Q: What does PET-OMat-S (machine-learned potential) give for AlKSe2 (space group C2/c)?
A: The mean atomic volume is 31 Å^3/atom.

Task: estimate the GGA-PBEsol result for AlNb4 (space group Fmmm) (uniaxial [001] strain of +0.75%).
Answer: mean atomic volume 17 Å^3/atom